Computed values

* tetragonal KCu2Te2 (001) in I4/mmm: r2SCAN work function φ 1.90 eV
* rhombohedral Sr3Cu26O16 in R32: r2SCAN+U compression modulus 71 GPa
* triclinic Sr3Ag8TiNb3O13 (001) in P-1: r2SCAN+rVV10 E_surf 1.20 J m-2
* orthorhombic AlVO4 in Cmm2, temperature: 300: HSE06 phonon thermal conductivity in the direction of highest conductivity at 300 K from HSE06 Boltzmann transport calculations 19.13 W m-1 K-1, mean phonon thermal conductivity κ_ph at 300 K for isotopically pure material (Boltzmann transport, HSE06) 15.11 W m-1 K-1, fractional four-phonon scattering rate Γ_4/Γ_tot of heat-carrying phonons at 300 K from the HSE06 Boltzmann transport equation (BTE) 7.4 %, phonon mean-free-path at a normalised accumulated thermal conductivity of 0.5 at 300 K (Peierls–Boltzmann equation, HSE06) 22.8 nm, HSE06 lattice thermal conductivity in the a direction at 300 K from the phonon BTE 10.85 W m-1 K-1, bb component of the lattice thermal conductivity tensor at 300 K (BTE with HSE06 force constants) 19.13 W m-1 K-1